DFT results

With LDA on r²SCAN+rVV10 geometries, we obtain for an isolated slab with 6 metal-atom layers built from bulk ferroelectric Pca21 HfO2 in the (001) orientation (polar axis c, 1×2 cell, with 2 × (OH⁻ added on the positive face and H⁺ added on the negative face), doped with 1 Ta for Hf and 1 N for O per 52 Å² cell, dopants in the outermost cation layer at the polarization's negative face) (remark: the same calculation in r2SCAN+rVV10 missed its lab check; includes a lasting rearrangement of the host) a segregation energy from the film's middle (negative if favorable) of -1.047 eV per Ta.